DFT results

Experiment gives unstrained NiPdF6 (LiSbF6 type, R-3) a saturation moment per atom of 0.177 μB (4.2 K, magnetization vs 1/H). At the r2SCANh level, NiPdF₆ in No. 148 (+2.25% shear, axes [0001] and [112̄0]) shows a total magnetic moment per atom of 0.25 μ_B/atom.

According to hybrid DFT (HSE06), 2H-VSe2 in P63/mmc has a total magnetic moment per atom of 0.33 μ_B/atom.

According to LDA+U, Co₄MnSc in No. 216 (in the unit cell of YMnCo₄) has a total magnetic moment per atom of 1.39 μ_B/atom.

According to hybrid DFT (HSE06), K2MnF2Cl4 in I4/mmm has a total magnetic moment per atom of 0.33 μ_B/atom.

According to DFT-PBEsol, MoNiO₃ in No. 148 (biaxial ε∥ = +2%, (0001) plane) has a total magnetic moment per atom of 0.20 μ_B/atom.

According to DFT-PBEsol, SrTiF5 in C2/c (at 3 GPa) has a total magnetic moment per atom of 0.14 μ_B/atom.

At the r2SCAN+rVV10 level, FeMn₂CrZr₂ in No. 12 (remark: doubtful) shows a total magnetic moment per atom of 0.65 μ_B/atom.

At the HISS level, Au₂Pd₄MnMgN₂ in No. 139 (remark: not the ground state) shows a total magnetic moment per atom of 0.41 μ_B/atom.

At the hybrid DFT (HSE06) level, Ga₂Mn₂YC in No. 123 shows a total magnetic moment per atom of 0.98 μ_B/atom.

According to DFT (r2SCAN), Sr2CuPdCl8 in Fmmm (remark: not the ground state; doubtful: two programs disagree under PBEsol) has a total magnetic moment per atom of 0.08 μ_B/atom.

At the OFR2 level, Co₄RhV in No. 216 (remark: doubtful) shows a total magnetic moment per atom of 0.94 μ_B/atom.

According to PBEsol+SOC, AlIrCoTi in No. 47 has a total magnetic moment per atom of 0.21 μ_B/atom.